At the LDA on r²SCAN+rVV10 geometries level, a free-standing (-111) film of 6 cation layers cut from monoclinic (P21/c) ZrO2 (bare, doped with 1 Mg for Zr and 1 O vacancy per 44 Å² cell, dopants in the second cation layer) (remark: the same calculation in r2SCAN+rVV10 missed its lab check; includes a move of the O vacancy to the surface) shows a segregation energy from the film center, negative if favorable of -0.810 eV per Mg.